At the rev-vdW-DF2 level, the reaction Rh(EtCp)(cod)* → Rh(cyclo[CCH2CH2CHCHCH2CH2CH])(EtCp)* + H* on Rh(211) precovered with 7.9 O per nm² (1.78 nm² cell, cod: 1,5-cyclooctadiene) (remark: the layer rearranges into a higher form than its reference, and a lower one may exist) shows a C-H bond length in the transition state (breaking bond) of 1.57 Å, a magnitude of the imaginary frequency at the transition state in the rigid-slab approximation of 393 cm⁻¹, a net adsorbate charge at the transition state from Bader analysis of 0.42 e and a ΔZPE‡ (forward) of -0.25 eV.

According to rev-vdW-DF2, the Ir(cod)(Cp)* + O* → Ir(cyclo-CH2CH2CHCHCH2CHCHCH)(Cp)* + OH* step on Ir(100) (cod: 1,5-cyclooctadiene) has a C-H bond length in the transition state (breaking bond) of 1.36 Å, a transition-state H–O distance for the bond being formed of 1.27 Å, a magnitude of the imaginary frequency at the transition state in the rigid-slab approximation of 1468 cm⁻¹, a net adsorbate charge at the transition state from Bader analysis of -0.37 e and a ΔZPE‡ (forward) of -0.18 eV.

According to rev-vdW-DF2, Ru(C2H5)Cp(CO)2* → Ru(CH3CH)Cp(CO)2* + H* on Ru(10-15) with 8.9 co-adsorbed CO per nm² (periodic surface cell of 1.69 square nanometres) has a C-H bond length in the transition state (breaking bond) of 1.48 Å, a magnitude of the imaginary frequency at the transition state in the rigid-slab approximation of 671 cm⁻¹, a net adsorbate charge at the transition state from Bader analysis of -0.45 e and a ΔZPE‡ (forward) of -0.16 eV.